First-principles data

When As4La2NiPt3 (P-4m2) is calculated with DFT-r2SCAN, the density of states at the Fermi level with spin-orbit coupling is 0.30 per eV per atom.
We ran DFT-r2SCAN on NiPd2Pt5 (I4/mmm) and found that its density of states at the Fermi level with spin-orbit coupling is 1.09 per eV per atom.